Q: What does DFT-HSE06 give for LaYCN₂O₂ in P3m1?
A: The calculated energy band gap is 5.14 eV.

Q: What does AM05 give for Ba₂LaTaO₆ in C2/m?
A: The ΔE_f is -3.21 eV/atom.